First-principles data

[ωB97M-V/SMD//B3LYP-D4] the second intermediate in the aqueous cleavage of the Ge-Ge bond of Ge(GeH3)(OH)2-GeH3 (a cluster model of germanium) by water, 4 further explicit waters, in pure water, associative path; at this point: with the bond broken and a new group on the center: central Ge atomic charge (IAO) = 1.34 e, net atomic charge of the leaving Ge from IAO population analysis = -0.39 e
[ωB97M-V/SMD//B3LYP-D4] third transition state in the aqueous cleavage of the Ge-Ge bond of GeH(GeH3)(OH)-GeH3 (a cluster model of germanium) by OH⁻ with N(CH3)4⁺, 3 further explicit waters, etchant at 1 mol/L, its parts already together, associative path; at this point: H transfer: central Ge atomic charge (IAO) = 1.01 e, net atomic charge of the leaving Ge from IAO population analysis = -0.06 e